Simulation summary

We ran DFT (r2SCAN) on Ba2Ca2Mg3Cd (Fmmm) (superlattice with 1/1 periodicity) and found that its calculated band-gap energy is 0.00 eV.